Calculated properties

We ran r2SCAN+rVV10 on the polar Pca2₁ phase of Hf$_{0.5}$Zr$_{0.5}$O$_{2}$ with 18.8 cat.% Ho and compensating vacancies on 4.69% of O sites (zero stress, one Hf$_{13}$Zr$_{13}$Ho$_{6}$O$_{61}$ special quasirandom structure (SQS)) (remark: the polar phase is strongly distorted; a more distorted form of the stress-free polar phase is lower) and found that its average dynamical charge of Ho, Born (transverse) is 3.94 e, its average dynamical charge of Hf, Born (transverse) is 5.15 e, its average dynamical charge of Zr, Born (transverse) is 5.23 e and its average dynamical charge of O, Born (transverse) is -2.60 e.